First-principles data

| formula | space group | case | theory | result |
|---|---|---|---|---|
| Zr4CdGa | I422 | - | HSE06 | energy of formation -0.2 eV per atom |
| Cu₃AlS₄ | I4̄2m, #121 | - | r²SCAN+D3(BJ)-ATM+SOC | volume 18 Å³ per atom |
| MgGa₂Se₄ | I4̄, #82 | - | vdW-DF3-opt2 | energy of formation -0.8 eV per atom |
| VTi₂SiC₄ | P3m1, #156 | - | PBEsol | density of states within about 0.2 eV of the Fermi level 0.443 states/eV per atom; shear modulus (Hill average) 61.29 GPa; Young's modulus (Hill average) 166.1 GPa; elastic constant C11 298.4 GPa; elastic constant C12 145.5 GPa; elastic constant C13 144.8 GPa |
| Ba2Rh4Ga2AsP | Amm2 | - | HISS+SOC | volume 21 Å³ per atom |
| Mo₃Cu | P2/m, #10 | lattice fixed to that of Mo₃Ag | HSE06 | computed band gap 0.0 eV |
| Ge₄C | R3m, #160 | +3% equibiaxial strain in (0001) | optPBE-vdW | computed band gap 0.0 eV |
| ordered Rb₀.₅Na₂.₅P | P3m1, #156 | - | PBEsol | lowest optical phonon at the zone centre (negative if imaginary) 58.30 cm⁻¹ |